the gas-phase addition CrO2Cl2 + N2H4 → CrO(NH2NH)(OH)Cl2 was studied in PBE0-D3(BJ) on a saddle from the learned potential OrbMol-v2 (remark: not checked against measurements; DFT didn't confirm this saddle), where its saddle-point electronic energy on the singlet PES relative to the reactant asymptote equals 30.9 kJ/mol. Within PW6B95-D3(BJ) on a saddle from the learned potential OrbMol-v2, the gas-phase oxygen transfer Cu(hfac) + N2O → CuO(hfac) + N2 (hfac: hexafluoroacetylacetonate) (remark: not checked against measurements; DFT didn't confirm this saddle; a far lower saddle may exist) is found to have an E(TS1) − E(separated reactants), triplet path, step 1 of 2 of 152.0 kJ/mol. Within r2SCAN-D4 on a saddle from the learned potential OrbMol-v2, the gas-phase protolysis PtH2(CH3)Cp + H2 → PtH3Cp + CH4 (remark: not checked against measurements; DFT didn't confirm this saddle) is found to have a saddle-point electronic energy on the singlet PES relative to the reactant asymptote of 311.7 kJ/mol. the gas-phase oxidative addition Cu(hfac) + SiH2Cl2 → CuH(SiHCl2)(hfac) (hfac: hexafluoroacetylacetonate) was studied in r2SCAN-D4 on a saddle from the learned potential OrbMol-v2 (remark: not checked against measurements; DFT didn't confirm this saddle), where its E(TS2) − E(separated reactants), triplet path, step 2 of 2 equals 140.6 kJ/mol. Within ωB97M-V on a saddle from the learned potential OrbMol-v2, the gas-phase ligand-exchange reaction RuHF4 + BH3 → RuH2F3 + BH2F (remark: not checked against measurements; DFT didn't confirm this saddle) is found to have a transition-state electronic energy relative to the separated reactants (doublet path, step 2 of 2) of -35.0 kJ/mol.